Simulation summary

L21-TiNi2Al, (110) slab, 6.2 Å film by DFT-PBEsol → DOS near EF (about ±0.2 eV) 0.632 states/eV per atom
InAl5As6 (R3), neutral Al-site vacancy (site 1 of 3), 24-atom cell by DFT-r2SCAN → mean radial displacement of the defect's first coordination shell (positive outward) -0.152 Å, largest displacement magnitude among host-lattice atoms 0.205 Å
Ca2GeO4 (Fddd), Sn atom occupying a Ge lattice site, 1 in 4 by DFT-HSE06 → calculated maximum gap around the Fermi energy 4.915 eV, calculated occupied-unoccupied gap 4.915 eV
ScAuSnS2Se (Cmcm), (010) surface, 7.0 Å film by vdW-DF2 → electron affinity (EA) 4.1 eV
Nb3Se (Pm-3n) by DFT-PBEsol → compression modulus 181 GPa
NbPd14Au (P4/mmm), neutral Au-on-Pd antisite defect (site 2 of 5), 32-atom cell, from the pure elements by optB88-vdW (remark: doubtful: it includes the strain energy of another functional's geometry) → defect formation energy -0.1 eV
CoPd2CuO (P4/mmm) by SevenNet-0 (machine-learned potential) (remark: doubtful: the cell and its end members may not have kept one structure) → excess enthalpy over a mechanical mixture of Pm-3m Pd3CuO and Pm-3m Co3CuO -143.4 meV atom⁻¹
ZrSnSe4 (Imm2) by vdW-DF2 → calculated band gap Eg 0.5 eV
Sc3CoIn2 (P4/mmm), (110) slab, 9.0 Å film by DFT-r2SCAN → calculated band gap Eg 0.0 eV
Cu2HfSe3 (P-1), P atom occupying a Se lattice site (next to 3 Cu and 3 Hf), 1 in 12 by DFT-r2SCAN → substitution energy 1.0 eV
MoNi2 (P6/mmm), (10-10) surface, 10.5 Å film by DFT-r2SCAN → surface energy γ 2.9 J m-2
VSe2 (Cmce), sheet, 4 layers by v2-sregTM → total magnetic moment per atom 0.3 μ_B/atom
Zr2Ge (I4/mcm), (101) surface, 4.2 Å film by DFT-PBEsol → work function 3.7 eV
SbSeCl (R-3m) by r2SCAN+D4 → average electron effective mass 0.26 m_0
ZnNbF6 (P312), (11-20) slab, 12.5 Å film by DFT-PBEsol → surface energy γ 0.7 J m-2
ScGaAlInN4 (Pm) by optB88-vdW → volume per atom 13 Å³/atom
LaPd2SbP (P4/nmm), (100) slab, 8.9 Å film by DFT-r2SCAN → DOS near EF (about ±0.2 eV) 0.488 states/eV per atom
PtS2, sheet by vdW-DF-C09 → ionization potential (IP) 6.4 eV
Ru3PdAl4 (Pmmm) by TM → DOS near EF (about ±0.4 eV) 0.507 states/eV per atom
Rb2AgCl7 (C2/m), (010) slab, 10.3 Å film by DFT (LDA) → calculated minimum direct band gap 0.514 eV
Mn3Ga4 (R-3m), neutral Ga-site vacancy (11-fold site), 28-atom cell by DFT (LDA) → DOS near EF (about ±0.4 eV) 0.597 states/eV per atom, degree of spin polarisation around EF -38.68 %, net spin magnetic moment per cell 31.6 μ_B, maximum site-projected spin moment 3.127 μ_B
CaTeO4 (P2/c), Sc atom occupying a Ca lattice site, 1 in 8 by PET-OMAD-S+D3(BJ) (machine-learned potential) → substitution energy -1.7 eV
Sc2TiRu3Si3 (Amm2), (010) slab, 11.6 Å film by DFT-r2SCAN → DOS near EF (about ±0.2 eV) 0.561 states/eV per atom
Ti9VSi6 (P312), neutral interstitial Ti, 32-atom cell by DFT-HSE06 → DOS near EF (about ±0.4 eV) 0.432 states/eV per atom